Simulation summary

At the r2SCAN+rVV10 level, the ligand transfer Cl* + Al(CH3)3 → CH3* + AlCl(CH3)2, which hands CH3 to a top Zn atom (originally bonded to 4 Cl) on δ-ZnCl₂(100) surface (1.82 nm² cell) shows a r(C–Zn) for the newly formed bond, product of 1.94 angstrom.